DFT results

formula; space group; system; functional; minimum optical phonon frequency ω_min at the Γ point (imaginary modes negative) [cm-1]
CTiO4; No. 216; -; AM05; -78.72
cadmium difluoride; -; atomically thin sheet, +3.2% uniaxial strain along the shortest lattice vector; RPBE; 210.3
molybdenum(IV) selenide; -; atomically thin sheet, uniaxial strain of +0.5% in the sheet plane, transverse to the shortest primitive vector; Stillinger-Weber (force field); 166.6
dialuminum trisulfide; No. 9; using the Ga2S3 cell parameters; DFT-PBE; 78.82
hcp germanium; -; -; DFT-r2SCAN; -38.27
Zr2N2O; I4/mmm; -; DFT-r2SCAN; 166.9
zinc blende indium mononitride; -; uniaxially strained by +3% along [110], zero transverse strain; DFT-PBE; 409.1
lutetium gallium oxide LuGa3O6; No. 8; -; MACE-MPA-0 (machine-learned potential); 60.47